Calculated properties

Q: What does r²SCAN+rVV10 give for AgMnTe2 in Ibam, No. 72?
A: The Ag 4d PDOS at EF (states/eV/Ag atom) is 0.072, the Mn 3d PDOS at EF (states/eV/Mn atom) is 0.14, the Te 5s PDOS at EF (states/eV/Te atom) is 0.003 and the Te 5p PDOS at EF (states/eV/Te atom) is 0.45.

Q: What does r²SCAN give for ZrIrPdZn in F-43m, No. 216?
A: The n(Zr 4d) per atom summed over filled states is 3.0, the EF-referenced center of mass of the occupied Zr 4d partial DOS is -3.24 eV, the n(Ir 5d) per atom summed over filled states is 8.2, the EF-referenced center of mass of the occupied Ir 5d partial DOS is -2.86 eV, the n(Pd 4d) per atom summed over filled states is 9.3 and the EF-referenced center of mass of the occupied Pd 4d partial DOS is -3.76 eV.

Task: estimate the r²SCAN+SOC result for C16H13Br4N in P-1, No. 2.
Answer: VB spin splitting 0.00 meV, linear spin-splitting coefficient for holes 0.00 eV Å, CB spin splitting 0.00 meV and spin-splitting parameter α of the conduction band 0.00 eV Å

Task: estimate the r²SCAN result for ErIrGa in Pnma, No. 62.
Answer: mean atomic volume 18.4 Å^3/atom